{"formula": "β-phase Si3N4(0001) covered by 6.0 OH and 6.0 NH per nm²", "case": "reaction O-H* + Ru(EtCp)2 → O-Ru(EtCp)* + EtCpH (Ru(EtCp)2 = bis(ethylcyclopentadienyl)ruthenium), surface cell area 1.50 nm², p = 10 Pa", "xc": "transition-state theory on rev-vdW-DF2//r2SCAN+rVV10", "remark": "this method missed its lab check on sticking probabilities; the slab has a lower form", "log₁₀ of the net reaction rate per surface site (s⁻¹) at 150 °C, side reactions ignored": -17.9, "log₁₀ of the net reaction rate per surface site (s⁻¹) at 250 °C, side reactions ignored": -13.5, "log₁₀ of the net reaction rate per surface site (s⁻¹) at 350 °C, side reactions ignored": -10.5, "log₁₀ of the net reaction rate per surface site (s⁻¹) at 450 °C, side reactions ignored": -8.4}
{"formula": "amorphous HfO2 with 6.7 OH per nm²", "case": "reaction [C5H7O2]* + Ru(tmm)(CO)3 → [C5H7O2]Ru(tmm)(CO)2* + CO (Ru(tmm)(CO)3 = tricarbonyl(trimethylenemethane)ruthenium) at a full inhibitor layer of acetylacetone (enol) (bound by Hacac + OH* → C5H7O2* + H2O; 3.3 per nm²), 1.19 nm² cell, gas at 10 Pa", "xc": "transition-state theory on r2SCAN+rVV10", "remark": "not checked against measurements; one patch of a glass that a learned potential made; with estimated vibrations", "log₁₀ of the net reaction rate per surface site (s⁻¹) at 150 °C, side reactions ignored": -22.8, "log₁₀ of the net reaction rate per surface site (s⁻¹) at 250 °C, side reactions ignored": -18.6, "log₁₀ of the net reaction rate per surface site (s⁻¹) at 350 °C, side reactions ignored": -15.6}
{"formula": "amorphous SiO2 with 4.1 OH per nm²", "case": "reaction O-H* + Mo(NtBu)2(NMe2)2 → O-Mo(NtBu)2(NMe2)* + HNMe2 (Mo(NtBu)2(NMe2)2 = bis(tert-butylimido)bis(dimethylamido)molybdenum) at a full inhibitor layer of (dimethylamino)trimethylsilane (bound by SiMe3(NMe2) + H* → SiC3H9* + C2H7N; 2.8 per nm²), less one molecule per cell,, 1.45 nm² cell, gas at 10 Pa", "xc": "transition-state theory on r2SCAN+rVV10", "remark": "not checked against measurements; one patch of a glass that a learned potential made; the slab has a lower form; with estimated vibrations", "log₁₀ of the net reaction rate per surface site (s⁻¹) at 150 °C, side reactions ignored": 1.4, "log₁₀ of the net reaction rate per surface site (s⁻¹) at 250 °C, side reactions ignored": 0.2, "log₁₀ of the net reaction rate per surface site (s⁻¹) at 350 °C, side reactions ignored": -0.5}
{"formula": "bare Pnma-NiSi(010) (b < a, c)", "case": "reaction BuSH → SBu* + H* (by S-H scission; BuSH = butanethiol), surface cell area 1.13 nm², p = 10 Pa", "xc": "transition-state theory on rev-vdW-DF2//r2SCAN+rVV10", "remark": "this method missed its lab check on sticking probabilities; assumes that the H is carried off; the slab has a lower form", "log₁₀ of the net reaction rate per surface site (s⁻¹) at 150 °C, side reactions ignored": 4.4, "log₁₀ of the net reaction rate per surface site (s⁻¹) at 250 °C, side reactions ignored": 4.4, "log₁₀ of the net reaction rate per surface site (s⁻¹) at 350 °C, side reactions ignored": 4.3, "log₁₀ of the net reaction rate per surface site (s⁻¹) at 450 °C, side reactions ignored": 4.3}
{"formula": "clean molybdenum (110) surface", "case": "reaction [CH3S]* + MoO2Cl2 → Cl* + [CH3S]MoO2Cl at a full inhibitor layer of methanethiol (bound by MeSH → CH3S* + ½ H2; 7.8 per nm²), surface cell area 1.54 nm², p = 10 Pa", "xc": "transition-state theory on optB88-vdW//r2SCAN+rVV10", "remark": "not checked against measurements; an unconfirmed saddle; the adsorbed precursor is ionized, so this holds only at about one per cell; with estimated vibrations", "log₁₀ of the net reaction rate per surface site (s⁻¹) at 250 °C, side reactions ignored": -9.2, "log₁₀ of the net reaction rate per surface site (s⁻¹) at 400 °C, side reactions ignored": -7.4, "log₁₀ of the net reaction rate per surface site (s⁻¹) at 550 °C, side reactions ignored": -6.2}
{"formula": "clean tungsten (110) surface", "case": "reaction [S]* + Hf(NO3)4 → NO3* + [S]Hf(NO3)3* at a full inhibitor layer of butanethiol (bound by BuSH → C4H9* + S* + ½ H2; 2.7 per nm²), less one molecule per cell,, surface cell area 1.48 nm², p = 10 Pa", "xc": "transition-state theory on r2SCAN+rVV10", "remark": "not checked against measurements; an upper limit; other bonds change too; with estimated vibrations", "log₁₀ of the net reaction rate per surface site (s⁻¹) at 150 °C, side reactions ignored": 4.1, "log₁₀ of the net reaction rate per surface site (s⁻¹) at 250 °C, side reactions ignored": 4.0, "log₁₀ of the net reaction rate per surface site (s⁻¹) at 350 °C, side reactions ignored": 4.0}
{"formula": "bare Co(0001)", "case": "reaction Ru(tmm)(CO)3 → Ru(tmm)(CO)2* + CO* (Ru(tmm)(CO)3 = tricarbonyl(trimethylenemethane)ruthenium) at a full inhibitor layer of acetylacetone (enol) (bound by Hacac → C5H7O2* + ½ H2; 2.7 per nm²), less one molecule per cell,, 1.47 nm² cell, gas at 10 Pa", "xc": "transition-state theory on optB88-vdW//r2SCAN+rVV10", "remark": "not checked against measurements; a higher saddle may lie on the way; from a constrained structure, not a true saddle; the product can fall back, so it assumes a further step that takes 1 s; with estimated vibrations", "log₁₀ of the net reaction rate per surface site (s⁻¹) at 150 °C, side reactions ignored": -8.7, "log₁₀ of the net reaction rate per surface site (s⁻¹) at 250 °C, side reactions ignored": -7.2, "log₁₀ of the net reaction rate per surface site (s⁻¹) at 350 °C, side reactions ignored": -6.3}
{"formula": "bare Ru(0001)", "case": "reaction HfCp(NMe2)3 → Hf(C5H5)(NMe2)2* + NMe2* (HfCp(NMe2)3 = (cyclopentadienyl)tris(dimethylamido)hafnium) at a full inhibitor layer of CF3COOH (bound by CF3COOH → C2O2F3* + ½ H2; 6.3 per nm²), 1.57 nm² cell, gas at 10 Pa", "xc": "transition-state theory on rev-vdW-DF2//r2SCAN+rVV10", "remark": "not checked against measurements; a surface atom is drawn up, over an unknown barrier; from a constrained structure, not a true saddle; its electronic state is in doubt; the adsorbed precursor is ionized, so this holds only at about one per cell; the final products' energy is unknown; the top may be a constrained point on the way into the layer; with estimated vibrations", "log₁₀ of the net reaction rate per surface site (s⁻¹) at 150 °C, side reactions ignored": -76.8, "log₁₀ of the net reaction rate per surface site (s⁻¹) at 250 °C, side reactions ignored": -63.4, "log₁₀ of the net reaction rate per surface site (s⁻¹) at 350 °C, side reactions ignored": -54.3}
{"formula": "amorphous Si2N2O with 1.7 NH2, 3.4 OH and 3.4 NH per nm²", "case": "reaction O-H* + Si2H6 → O-SiH2(SiH3)* + H2, 1.18 nm² cell, gas at 10 Pa", "xc": "transition-state theory on r2SCAN+rVV10", "remark": "this method missed its lab check on sticking probabilities; its edge-sharing tetrahedra may be unusually reactive; one patch of a glass that a learned potential made; the slab has a lower form", "log₁₀ of the net reaction rate per surface site (s⁻¹) at 150 °C, side reactions ignored": -10.5, "log₁₀ of the net reaction rate per surface site (s⁻¹) at 250 °C, side reactions ignored": -8.4, "log₁₀ of the net reaction rate per surface site (s⁻¹) at 350 °C, side reactions ignored": -6.9, "log₁₀ of the net reaction rate per surface site (s⁻¹) at 450 °C, side reactions ignored": -5.9}
{"formula": "bare TiN(100) slab", "case": "reaction MoF6 → MoF5* + F* at a full inhibitor layer of aniline (bound by aniline → C6H6N* + ½ H2; 4.5 per nm²), less one molecule per cell,, surface cell area 1.78 nm², p = 10 Pa", "xc": "transition-state theory on rev-vdW-DF2//r2SCAN+rVV10", "remark": "not checked against measurements; from a constrained structure, not a true saddle; the adsorbed precursor is ionized, so this holds only at about one per cell; the rate leaves out the wait in a deeper state, so may be far too fast; the top may be a constrained point on the way into the layer; with estimated vibrations", "log₁₀ of the net reaction rate per surface site (s⁻¹) at 250 °C, side reactions ignored": 4.2, "log₁₀ of the net reaction rate per surface site (s⁻¹) at 400 °C, side reactions ignored": 4.1, "log₁₀ of the net reaction rate per surface site (s⁻¹) at 550 °C, side reactions ignored": 4.1}
{"formula": "amorphous Al2O3 with 7.2 OH per nm²", "case": "reaction [C2H5O]* + HfCl4 → Cl* + [C2H5O]HfCl3 at a full inhibitor layer of ethanol (bound by EtOH + OH* → C2H5O* + H2O; 5.4 per nm²), 1.11 nm² cell, gas at 10 Pa", "xc": "transition-state theory on rev-vdW-DF2//r2SCAN+rVV10", "remark": "not checked against measurements; from a constrained structure, not a true saddle; one patch of a glass that a learned potential made; the slab has a lower form; with estimated vibrations", "log₁₀ of the net reaction rate per surface site (s⁻¹) at 150 °C, side reactions ignored": 1.6, "log₁₀ of the net reaction rate per surface site (s⁻¹) at 250 °C, side reactions ignored": 1.2, "log₁₀ of the net reaction rate per surface site (s⁻¹) at 350 °C, side reactions ignored": 1.1}
{"formula": "Si(100)-(2×1), with one H on each dimer atom", "case": "reaction AsH3 → AsH2* + H* (opening one of the surface's Si-Si bonds), 1.18 nm² cell, gas at 10 Pa", "xc": "transition-state theory on ωB97M-V//r2SCAN+rVV10", "remark": "r2SCAN+rVV10 missed its lab check on sticking probabilities", "log₁₀ of the net reaction rate per surface site (s⁻¹) at 150 °C, side reactions ignored": -19.7, "log₁₀ of the net reaction rate per surface site (s⁻¹) at 250 °C, side reactions ignored": -15.7, "log₁₀ of the net reaction rate per surface site (s⁻¹) at 350 °C, side reactions ignored": -12.9, "log₁₀ of the net reaction rate per surface site (s⁻¹) at 450 °C, side reactions ignored": -10.9}
{"formula": "m-ZrO2(-111) hydroxylated with 4.5 bridging OH nm⁻²", "case": "reaction Mo(CO)6 → MoC6O6* (in which its C bonds to the surface's O), surface cell area 1.33 nm², p = 10 Pa", "xc": "transition-state theory on HSE06-D3(BJ)//r2SCAN+rVV10", "remark": "r2SCAN+rVV10 missed its lab check on sticking probabilities; the product can fall back, so it assumes a further step that takes 1 s; with estimated vibrations", "log₁₀ of the net reaction rate per surface site (s⁻¹) at 150 °C, side reactions ignored": -2.8, "log₁₀ of the net reaction rate per surface site (s⁻¹) at 250 °C, side reactions ignored": -4.9, "log₁₀ of the net reaction rate per surface site (s⁻¹) at 350 °C, side reactions ignored": -6.3, "log₁₀ of the net reaction rate per surface site (s⁻¹) at 450 °C, side reactions ignored": -7.3}
{"formula": "clean copper (111) surface", "case": "reaction Hf(NEtMe)4 → C12H31HfN4* + H* (by C-H scission; Hf(NEtMe)4 = tetrakis(ethylmethylamido)hafnium) at a full inhibitor layer of pyridine (bound by pyridine → C5H4N* + ½ H2; 4.7 per nm²), less one molecule per cell,, surface cell area 1.48 nm², p = 10 Pa", "xc": "transition-state theory on rev-vdW-DF2//r2SCAN+rVV10", "remark": "not checked against measurements; assumes that the H is carried off; with estimated vibrations", "log₁₀ of the net reaction rate per surface site (s⁻¹) at 150 °C, side reactions ignored": -15.8, "log₁₀ of the net reaction rate per surface site (s⁻¹) at 250 °C, side reactions ignored": -13.6, "log₁₀ of the net reaction rate per surface site (s⁻¹) at 350 °C, side reactions ignored": -12.1}
{"formula": "OH-terminated amorphous TiO2 (4.1 OH nm⁻²)", "case": "reaction [C2H5O]* + Ru(tmm)(CO)3 → [C2H5O]Ru(tmm)(CO)2* + CO (Ru(tmm)(CO)3 = tricarbonyl(trimethylenemethane)ruthenium) at a full inhibitor layer of ethanol (bound by EtOH + OH* → C2H5O* + H2O; 4.1 per nm²), surface cell area 1.46 nm², p = 10 Pa", "xc": "transition-state theory on HSE06-D3(BJ)//r2SCAN+rVV10", "remark": "not checked against measurements; an unconfirmed saddle; one patch of a glass that a learned potential made; the separated products may be too high; with estimated vibrations", "log₁₀ of the net reaction rate per surface site (s⁻¹) at 150 °C, side reactions ignored": -12.9, "log₁₀ of the net reaction rate per surface site (s⁻¹) at 250 °C, side reactions ignored": -10.6, "log₁₀ of the net reaction rate per surface site (s⁻¹) at 350 °C, side reactions ignored": -9.0}
{"formula": "Cu2O(100) with 5.6 bridging OH/nm² (model of native copper oxide)", "case": "reaction SiMe2(NMe2)2 → SiMe2(NMe2)* + NMe2* (with further changes of bonds; SiMe2(NMe2)2 = bis(dimethylamino)dimethylsilane), surface cell area 1.43 nm², p = 10 Pa", "xc": "transition-state theory on optB88-vdW//r2SCAN+rVV10", "remark": "r2SCAN+rVV10 missed its lab check on sticking probabilities; other bonds change too; the saddle covers only part of the step; with estimated vibrations", "log₁₀ of the net reaction rate per surface site (s⁻¹) at 150 °C, side reactions ignored": -10.2, "log₁₀ of the net reaction rate per surface site (s⁻¹) at 250 °C, side reactions ignored": -8.8, "log₁₀ of the net reaction rate per surface site (s⁻¹) at 350 °C, side reactions ignored": -7.9, "log₁₀ of the net reaction rate per surface site (s⁻¹) at 450 °C, side reactions ignored": -7.2}